Simulation summary

Neutral Te on the Si site (TeSi) in orthorhombic Cu2ZnSiSe2Te2 [Fmm2, No. 42] (simulation box of 32 atoms) was studied in PBEsol, where its average outward relaxation of the first-neighbor shell around the defect equals 0.334 angstrom and its maximum host-atom displacement equals 0.532 angstrom.
Within HSE06, PtAgCu2 [P4/mmm] is found to have a DOS within ~0.2 eV of E_F of 0.249 states/eV per atom and an average electron speed at the Fermi level of 11.29 10⁵ m/s.
Ni6Zn8Ga [R-3] was studied in r2SCAN, where its ΔH_f equals -0.15 eV/atom.
Within r2SCAN, Be substituting for Pt in 1T-PtSe2 [P-3m1] (1 in 9) (remark: doubtful: it includes the strain energy of another functional's geometry) is found to have a substitution energy of 0.95 eV.
hexagonal HfCo6As4 [P-6m2, No. 187] was studied in HSEsol, where its DOS within ~0.4 eV of E_F equals 0.449 states/eV per atom.
Within WC, a neutral O monovacancy (VO) (site 2 of 5) in orthorhombic Y3WO7 [C222_1, No. 20] (44 atoms per supercell, pure elements as reference) (remark: doubtful: it includes the strain energy of another functional's geometry) is found to have an E_f of 2.96 eV.
Within HISS, a neutral H interstitial in ZrCu2Sn [P63/mmc] (32-atom cell) is found to have a DOS within ~0.4 eV of E_F of 0.238 states/eV per atom.
Ga incorporated on the In sublattice (GaIn) in monoclinic InSeS [P2_1/c, No. 14] (1 out of 8) was studied in r²SCAN+D3(BJ), where its substitution energy equals 0.17 eV.
rhombohedral Mn4CoTe6 [R-3, No. 148] was studied in PBEsol, where its DOS within ~0.4 eV of E_F equals 0.903 states/eV per atom, its spin polarization near the Fermi level equals -28.05 %, its Hill shear modulus equals 35.23 GPa, its VRH Young's modulus equals 86.18 GPa, its elastic constant C11 equals 99.95 GPa and its elastic constant C12 equals 37.33 GPa.
Within HSE06, Pd incorporated on the Si sublattice (PdSi) in beta-cristobalite SiO2 [I-42d, No. 122] (1 out of 16) is found to have a substitution energy of 11.65 eV.
cubic Ba2Sr6Au [Fm-3m, No. 225] was studied in HSE06, where its calculated energy gap equals 0.00 eV.
Within r2SCAN, Ba incorporated on the Eu sublattice (BaEu) in tetragonal EuFe2Si2 [I4/mmm, No. 139] (1 out of 5) (remark: doubtful) is found to have a substitution energy of 1.81 eV.
Within LDA, cubic TiN [Pm-3m, No. 221] is found to have a DOS within ~0.4 eV of E_F of 0.819 states/eV per atom.
A neutral Ti monovacancy (VTi) (site 1 of 2) in orthorhombic Ti2NbSn [Ama2, No. 40] (simulation box of 32 atoms) was studied in r2SCAN, where its DOS within ~0.4 eV of E_F equals 1.183 states/eV per atom.
Within PBEsol, a (010)-oriented surface of monoclinic ScBi3O6 [P2_1/c, No. 14] (6.2 Å thick) is found to have a surface formation energy of 0.55 J m-2.
Within r²SCAN+SOC, orthorhombic Sc4Sb3Se [Pmm2, No. 25] is found to have a DOS within ~0.4 eV of E_F of 0.376 states/eV per atom.
A (100)-oriented surface of tetragonal PbSn4S5 [I4, No. 79] (13.7 Å thick) was studied in PBEsol, where its electron affinity (EA) equals 3.80 eV.
Within r2SCAN, a (110)-oriented surface of tetragonal ordered MgSe0.5Te0.5 [I-42d, No. 122] (13.1 Å thick) is found to have an electron affinity (EA) of 3.07 eV.
Within r²SCAN+rVV10, Si2Te3 [P-31m] is found to have a volume of 28.2 A^3/atom.
The (11-20) surface of RbBiF6 [R-3] (11.7 Å film) was studied in HSE06, where its calculated E_g^dir equals 5.370 eV.
A (11-20)-oriented surface of trigonal BaTaRhO6 [P312, No. 149] (10.5 Å thick) was studied in r2SCAN, where its largest atomic spin magnetic moment equals 0.575 Bohr magnetons.
Within PBEsol, a neutral H monovacancy (VH) (site 2 of 2) in CaH2O2-II (40 atoms per supercell, pure elements as reference) is found to have an E_f of 3.01 eV.
Mg incorporated on the vanadium sublattice (Mg_V) in cubic VIr3 [Pm-3m, No. 221] (1 out of 8) was studied in HSE06, where its substitution energy equals 0.96 eV.
Within r2SCAN, a neutral Se monovacancy (VSe) in tetragonal TlCuMnSe2 [I-4m2, No. 119] (simulation box of 25 atoms) (remark: not the ground state) is found to have an average outward relaxation of the first-neighbor shell around the defect of -0.190 angstrom and a maximum host-atom displacement of 0.400 angstrom.